Computed values

* unsupported 6-cation-layer Hf0.5Zr0.5O2 (100) slab cleaved from the monoclinic P21/c phase, interleaved Hf and Zr planes, each face modified by 1 replacement(s) of one O with 2 F per 27 Å² cell: r²SCAN+rVV10 (remark: not checked against measurements) interlayer spacing between cation layers 1 and 2 (numbered from the surface, averaged over both faces) 2.275 Å, interlayer spacing between cation layers 2 and 3 (numbered from the surface, averaged over both faces) 2.795 Å, interlayer spacing between cation layers 3 and 4 (numbered from the surface, averaged over both faces) 2.249 Å
* free-standing α-PbO2-type (Pbcn) GeO2(110) slab with 4 cation layers, indexing cell 4.3 Å × 5.3 Å × 4.8 Å, H2O uptake of 3 per 33 Å² per side: r²SCAN+rVV10 (remark: not checked against measurements) interlayer spacing between cation layers 1 and 2 (numbered from the surface, averaged over both faces) 3.350 Å, interlayer spacing between cation layers 2 and 3 (numbered from the surface, averaged over both faces) 3.345 Å
* free-standing (011) slab of polar orthorhombic (Pca21) ZrO2 with 12 cation layers, bare slab, polar direction along c: r²SCAN+rVV10 (remark: not checked against measurements; it may have no barrier to the lower form; only metastable) cation-plane spacing d(1–2), numbered inwards from the face at the positive end of the polarisation 1.685 Å, cation-plane spacing d(2–3), numbered inwards from the face at the positive end of the polarisation 1.983 Å, cation-plane spacing d(3–4), numbered inwards from the face at the positive end of the polarisation 1.526 Å, cation-plane spacing d(4–5), numbered inwards from the face at the positive end of the polarisation 1.938 Å, cation-plane spacing d(5–6), numbered inwards from the face at the positive end of the polarisation 1.754 Å, cation-plane spacing d(6–7), numbered inwards from the face at the positive end of the polarisation 1.846 Å
* a free-standing (100) film of 6 cation layers cut from body-centred tetragonal (P42/mnm) ZnO, indexed on a 5.5 × 5.5 × 3.3 Å cell, 2×1 cell, with 4 H2O taken up on each face per 36 Å² cell: r²SCAN+rVV10 (remark: not checked against measurements) interlayer spacing between cation layers 1 and 2 (numbered from the surface, averaged over both faces) 2.768 Å, interlayer spacing between cation layers 2 and 3 (numbered from the surface, averaged over both faces) 2.751 Å, interlayer spacing between cation layers 3 and 4 (numbered from the surface, averaged over both faces) 2.750 Å
* brookite TiO2(210) (Pbca, free-standing slab, 4 cation layers), indexing cell 9.2 Å × 5.4 Å × 5.1 Å, H2O uptake of 4 per 73 Å² per side: r²SCAN+rVV10 (remark: not checked against measurements; sensitive to the arrangement of H) vertical distance from cation layer 1 to cation layer 2, counted from the face where the vacuum level is higher 3.511 Å, vertical distance from cation layer 2 to cation layer 3, counted from the face where the vacuum level is higher 3.498 Å, vertical distance from cation layer 3 to cation layer 4, counted from the face where the vacuum level is higher 3.510 Å
* a free-standing (100) film of 8 cation layers cut from tetragonal (P42/nmc) HfO2, indexed on a 3.6 × 3.6 × 5.2 Å cell, with 1 × (O replaced by NH) on each face per 37 Å² cell: r²SCAN+rVV10 (remark: not checked against measurements; it may have no barrier to the lower form; only metastable) interlayer spacing between cation layers 1 and 2 (numbered from the surface, averaged over both faces) 1.504 Å, interlayer spacing between cation layers 2 and 3 (numbered from the surface, averaged over both faces) 1.874 Å, interlayer spacing between cation layers 3 and 4 (numbered from the surface, averaged over both faces) 1.799 Å, interlayer spacing between cation layers 4 and 5 (numbered from the surface, averaged over both faces) 1.754 Å